{"compound": "FeHfCl6", "space_group": "C2/c", "method": "r²SCAN+U+rVV10", "remark": "has imaginary modes; without LO-TO splitting", "highest zone-center phonon [cm-1]": 332}
{"compound": "BaB4O7", "space_group": "Pmn21", "system": "at 600 K", "method": "r2SCAN meta-GGA", "frequency below which heat is carried (50%) [cm-1]": 79, "frequency below which heat is carried (90%) [cm-1]": 443}
{"compound": "SrYGa3O7", "space_group": "Cmm2", "method": "r2SCAN meta-GGA", "volume [Å³/atom]": 13.7}
{"compound": "K₂NaBP₂", "space_group": "C2/m", "system": "holes", "method": "r²SCAN + SOC", "highest power factor over relaxation time (300 K) [×10¹⁰ W/(m K² s)]": 8.7, "highest power factor over relaxation time (600 K) [×10¹⁰ W/(m K² s)]": 15, "highest power factor over relaxation time (900 K) [×10¹⁰ W/(m K² s)]": 20}
{"compound": "stannite Cu₂HgSnS₄", "system": "free carriers (electrons)", "method": "r²SCAN + SOC", "remark": "The undoped crystal's own electrons and holes change the coefficient by 10 μV/K or more up to 10¹⁸ per cm³ at 300 K, up to 10¹⁹ at 600 K and up to 10¹⁹ at 900 K, and the second set's often at heavier doping and lower temperature too. Those values hang on the gap, and on giving electrons and holes the same relaxation time. r2SCAN usually makes a gap too narrow. HSE06 gives these bands a gap of 0.70 eV", "Seebeck coefficient at 300 K (doping 1e+18 per cm³) [μV/K]": -78, "Seebeck coefficient at 300 K (doping 1e+19 per cm³) [μV/K]": -60, "Seebeck coefficient at 300 K (doping 1e+20 per cm³) [μV/K]": -28}
{"compound": "1T-ZrS₂", "system": "free carriers (electrons)", "method": "HSE06 + SOC", "Seebeck coefficient at 600 K (doping 1e+18 per cm³) [μV/K]": -704, "Seebeck coefficient at 600 K (doping 1e+19 per cm³) [μV/K]": -506, "Seebeck coefficient at 600 K (doping 1e+20 per cm³) [μV/K]": -311, "Seebeck coefficient at 600 K (doping 1e+21 per cm³) [μV/K]": -140}
{"compound": "Ca₂MgBiN", "space_group": "P4/mmm", "system": "free carriers (electrons)", "method": "r²SCAN + SOC", "remark": "The undoped crystal's own electrons and holes change the coefficient by 10 μV/K or more up to 10¹⁹ per cm³ at 300 K, up to 10¹⁹ at 600 K and up to 10²⁰ at 900 K, and the second set's often at heavier doping and lower temperature too. Those values, of which some even have their sign reversed, hang on the overlap, and on giving electrons and holes the same relaxation time. r2SCAN can close a real gap. HSE06 gives these bands no gap", "Seebeck coefficient at 600 K (doping 1e+18 per cm³) [μV/K]": 9, "Seebeck coefficient at 600 K (doping 1e+19 per cm³) [μV/K]": -3, "Seebeck coefficient at 600 K (doping 1e+20 per cm³) [μV/K]": -64}
{"compound": "Cu₂O", "space_group": "Imma", "system": "free carriers (electrons)", "method": "r²SCAN + SOC", "remark": "The undoped crystal's own electrons and holes change the coefficient by 10 μV/K or more up to 10¹⁸ per cm³ at 300 K, up to 10¹⁹ at 600 K and up to 10¹⁹ at 900 K, and the second set's often at heavier doping and lower temperature too. Those values hang on the overlap, and on giving electrons and holes the same relaxation time. r2SCAN can close a real gap. HSE06 gives these bands a gap of 0.80 eV", "highest power factor over relaxation time (300 K) [×10¹⁰ W/(m K² s)]": 1.1, "highest power factor over relaxation time (600 K) [×10¹⁰ W/(m K² s)]": 3.2, "highest power factor over relaxation time (900 K) [×10¹⁰ W/(m K² s)]": 5.8}
{"compound": "EuAl₂Se₄", "space_group": "Cccm", "method": "HSE06 hybrid DFT", "electronic permittivity": 5.34, "refractive index": 2.31, "birefringence": 0.127, "reflectance below the gap": 0.157, "electronic polarisability [Å³ per formula unit]": 25.6}
{"compound": "NaGaO₂", "space_group": "Pna2₁", "system": "T/K = 600", "method": "r2SCAN meta-GGA", "lattice thermal conductivity (a) [W/(m K)]": 3.9, "lattice thermal conductivity (b) [W/(m K)]": 5.0, "lattice thermal conductivity (c) [W/(m K)]": 4.7}
{"compound": "Hf₃C₂N", "space_group": "P3̄m1", "method": "r2SCAN meta-GGA", "plasma energy [eV]": 5.5, "root mean square Fermi speed [×10⁶ m/s]": 0.98, "states of both spins at Fermi level [per eV per atom]": 0.15, "electron phonon coupling lambda": 0.29, "transport electron phonon coupling": 0.34, "phonon energy below which half of the transport coupling lies [meV]": 26}
{"compound": "SrCa₂(TeO₃)₃", "space_group": "P2₁", "method": "r2SCAN meta-GGA", "remark": "signs depend on the cell's orientation", "piezoelectric strain coefficient (d14) [pC/N]": 2.2, "piezoelectric strain coefficient (d16) [pC/N]": -5.6, "piezoelectric strain coefficient (d21) [pC/N]": -5.7, "piezoelectric strain coefficient (d22) [pC/N]": 2.3, "piezoelectric strain coefficient (d23) [pC/N]": 0.2, "piezoelectric strain coefficient (d25) [pC/N]": 2.2}
{"compound": "K3As", "space_group": "P63/mmc", "method": "r²SCAN+rVV10", "remark": "without LO-TO splitting", "highest zone-center phonon [cm-1]": 147}
{"compound": "PrAlH₆", "space_group": "R3̄m", "system": "free carriers (electrons)", "method": "r²SCAN + SOC", "Seebeck coefficient at 900 K (doping 1e+18 per cm³) [μV/K]": -654, "Seebeck coefficient at 900 K (doping 1e+19 per cm³) [μV/K]": -458, "Seebeck coefficient at 900 K (doping 1e+20 per cm³) [μV/K]": -273, "Seebeck coefficient at 900 K (doping 1e+21 per cm³) [μV/K]": -122}
{"compound": "MgCdSe₂", "space_group": "P3m1", "method": "r²SCAN+rVV10", "formation energy [eV/atom]": -1.09}
{"compound": "Ti2Ni2GaSb", "space_group": "I-42d", "system": "at 300 K", "method": "r2SCAN meta-GGA", "lattice thermal conductivity within one 100 nm grain (a) [W/(m K)]": 7.5, "lattice thermal conductivity within one 100 nm grain (b) [W/(m K)]": 7.5, "lattice thermal conductivity within one 100 nm grain (c) [W/(m K)]": 6.6}
{"compound": "high-temperature monoclinic BiPO₄", "system": "free carriers (electrons)", "method": "r²SCAN + SOC", "highest power factor over relaxation time (300 K) [×10¹⁰ W/(m K² s)]": 25, "highest power factor over relaxation time (600 K) [×10¹⁰ W/(m K² s)]": 42, "highest power factor over relaxation time (900 K) [×10¹⁰ W/(m K² s)]": 50}
{"compound": "LBO (LiB₃O₅)", "method": "r2SCAN meta-GGA", "remark": "signs depend on the cell's orientation", "piezoelectric stress coefficient (e15) [C/m²]": 0.24, "piezoelectric stress coefficient (e24) [C/m²]": 0.02, "piezoelectric stress coefficient (e31) [C/m²]": 0.43, "piezoelectric stress coefficient (e32) [C/m²]": -0.51, "piezoelectric stress coefficient (e33) [C/m²]": 0.32}
{"compound": "Cd₂OS", "space_group": "Cm", "method": "r2SCAN meta-GGA", "remark": "signs depend on the cell's orientation", "piezoelectric strain coefficient (d11) [pC/N]": 11.8, "piezoelectric strain coefficient (d12) [pC/N]": -4.3, "piezoelectric strain coefficient (d13) [pC/N]": -10.2, "piezoelectric strain coefficient (d15) [pC/N]": 6.3, "piezoelectric strain coefficient (d24) [pC/N]": -28.4, "piezoelectric strain coefficient (d26) [pC/N]": -8.4}
{"compound": "Na2ZnO2", "space_group": "P21/c", "system": "at 300 K", "method": "r2SCAN meta-GGA", "lattice thermal conductivity [W/(m K)]": 2.9, "isotopically pure lattice thermal conductivity [W/(m K)]": 2.9, "lattice thermal conductivity in 100 nm grains [W/(m K)]": 2.4, "lattice thermal diffusivity [mm²/s]": 1.1, "isochoric heat capacity [MJ/(m³ K)]": 2.75, "heat capacity weighted anharmonic linewidth percent of frequency": 4.0}
{"compound": "thoreaulite (SnTa₂O₆)", "system": "free carriers (electrons)", "method": "r²SCAN + SOC", "Seebeck coefficient at 900 K (doping 1e+18 per cm³) [μV/K]": -788, "Seebeck coefficient at 900 K (doping 1e+19 per cm³) [μV/K]": -589, "Seebeck coefficient at 900 K (doping 1e+20 per cm³) [μV/K]": -391, "Seebeck coefficient at 900 K (doping 1e+21 per cm³) [μV/K]": -190}
{"compound": "Mg₂Ti₃O₈", "space_group": "C2/m", "method": "r2SCAN meta-GGA", "strongest infrared line [cm-1]": 200, "strongest infrared line's intensity [km/mol]": 3301, "total infrared intensity [km/mol]": 16645, "highest polar longitudinal frequency [cm-1]": 773}
{"compound": "YMn8Fe4", "space_group": "Cm", "method": "r2SCAN meta-GGA", "highest mode slope [cm-1/GPa]": 5.0, "highest mode Gruneisen parameter": 1.33, "least Gruneisen parameter of modes from 50 cm-1": 0.6, "bulk modulus [GPa]": 81}
{"compound": "tolovkite (IrSbS)", "system": "free carriers (electrons)", "method": "r²SCAN + SOC", "Seebeck coefficient at 600 K (doping 1e+18 per cm³) [μV/K]": -780, "Seebeck coefficient at 600 K (doping 1e+19 per cm³) [μV/K]": -582, "Seebeck coefficient at 600 K (doping 1e+20 per cm³) [μV/K]": -385, "Seebeck coefficient at 600 K (doping 1e+21 per cm³) [μV/K]": -198}
{"compound": "Ca₂Pd₂Al", "space_group": "C2/c", "method": "r2SCAN meta-GGA", "highest phonon frequency [cm-1]": 328, "mean phonon frequency [cm-1]": 155, "Debye temperature of the mean phonon frequency [K]": 297, "widest phonon gap [cm-1]": 64, "zero point energy [meV/atom]": 28.8, "isochoric specific heat at 298 K [J/(g K)]": 0.369}
{"compound": "AgGaTeSe", "space_group": "I212121", "system": "at 300 K", "method": "r²SCAN+rVV10", "lattice thermal conductivity within one 100 nm grain (a) [W/(m K)]": 0.52, "lattice thermal conductivity within one 100 nm grain (b) [W/(m K)]": 0.58, "lattice thermal conductivity within one 100 nm grain (c) [W/(m K)]": 0.51}
{"compound": "Ba₃Sb₂", "space_group": "P3̄m1", "system": "T/K = 300", "method": "r²SCAN+rVV10", "lattice thermal conductivity (a) [W/(m K)]": 1.2, "lattice thermal conductivity (b) [W/(m K)]": 1.2, "lattice thermal conductivity (c) [W/(m K)]": 1.1}
{"compound": "Mg₂FeTeO₆", "space_group": "P1", "method": "r²SCAN+U", "mean on site force constant (Mg) [N/m]": 169, "mean on site force constant (Fe) [N/m]": 156, "mean on site force constant (Te) [N/m]": 750, "mean on site force constant (O) [N/m]": 226}
{"compound": "B-type Lu₂O₃", "method": "r2SCAN meta-GGA", "vibrational free energy (50 K) [meV/atom]": 57, "vibrational free energy (100 K) [meV/atom]": 55, "vibrational free energy (200 K) [meV/atom]": 43, "vibrational free energy (298 K) [meV/atom]": 23, "vibrational free energy (600 K) [meV/atom]": -76, "vibrational free energy (1000 K) [meV/atom]": -263}
{"compound": "AgIn₂SbO₆", "space_group": "R3", "method": "r2SCAN meta-GGA", "spontaneous polarisation [μC/cm²]": 92.4, "switching barrier upper bound [meV/atom]": 197, "polar well depth upper bound [meV/atom]": 64.9, "ideal switching field upper bound [MV/cm]": 101, "non-polar reference's energy above the crystal [meV/atom]": 64.9}
{"compound": "ZnGaON", "space_group": "Pmc2₁", "system": "T/K = 300", "method": "r2SCAN meta-GGA", "lattice thermal conductivity (a) [W/(m K)]": 43, "lattice thermal conductivity (b) [W/(m K)]": 32, "lattice thermal conductivity (c) [W/(m K)]": 39}
{"compound": "Cu₂CdSiSe₃S", "space_group": "Cm", "system": "T/K = 300", "method": "r2SCAN meta-GGA", "cubic forces at classical thermal displacements percent of harmonic": 21, "four phonon percent of heat carrying phonons scattering": 15, "tunnelling percent of conductivity": 3}